R-3c Al2O3(01-12)/P3_121 GeO2(10-11); r2SCAN+rVV10; closest atomic contact across the interface 1.77 Å
Fm-3m CaS(100)/Fd-3m Ge(100); r2SCAN+rVV10; closest atomic contact across the interface 2.51 Å; interface dipole potential -1.85 eV
P3_121 GaPO4(0001)/I-42d SiO2(101); r2SCAN+rVV10; closest atomic contact across the interface 1.65 Å
Pm-3m HoTl(110)/Pmc2_1 AlGaN2(100) [wurtzite (11-20)], fit 2; r2SCAN+rVV10; closest atomic contact across the interface 2.26 Å; interface dipole potential -0.507 eV
P4_2/mnm MgTa2O6(101)/P3_221 SiO2(10-10); r2SCAN+rVV10; closest atomic contact across the interface 1.60 Å
Fm-3m TiN(100)/Fm-3m SrS(100); r2SCAN+rVV10; closest atomic contact across the interface 2.90 Å; interface dipole potential 0.872 eV
Pm-3m NiAl(110)/R-3m NaScO2(10-14); r2SCAN+rVV10; closest atomic contact across the interface 1.88 Å; interface dipole potential 2.40 eV
Fd-3m Ti2C(100)/Pm-3m BaZrO3(100); r2SCAN+rVV10; closest atomic contact across the interface 2.05 Å; interface dipole potential 1.57 eV